First-principles data

At the r²SCAN+D3(BJ) level, RbPbI2Br (Pmmm) (at 1.5 GPa, started as P21/m) (remark: doubtful: it includes the strain energy of another functional's geometry) shows an enthalpy relative to the Pmmm phase of -0.060 meV/atom.